Computed values

compound, theory, remark, adsorption energy (negative if bound) [eV], "formation energy (against HF(g), SiH4(g) and H2(g)) [eV]"
"SiF4 on Si-terminated RhSi(011) (MnP prototype, axes b < a < c)", optB88-vdW//rev-vdW-DF2, the same calculation in rev-vdW-DF2 missed its lab check, -0.32, -5.68